| Compound | Symmetry | Theory | Mean atomic volume [Å3/atom] |
|---|---|---|---|
| Ba3SrCo4O12 | Pm, #6 | r²SCAN+U | 13.0 |
| Rb3Ca2BiO6 | C2/m, #12 | r²SCAN | 16.9 |